Computed values

Formula; Symmetry; System; Functional; Remark; Isotropic ¹⁹⁵Pt hyperfine coupling constant A_iso [MHz]
diamond cubic Si; Fd-3m; C on Si's site next to Pt on Si's site, charge -1, spin 1/2, about Cs symmetry, nucleus: Pt with 1 C at 2.19 Å and 3 Si at 2.34 to 2.40 Å, part of the defect and with the most spin; DD-PBE0 on HSE06 geometries; "transition-metal guests' couplings missed their lab check; much of the isotropic part may be the PAW potential's error; the orbital term is left out, and may be large"; -199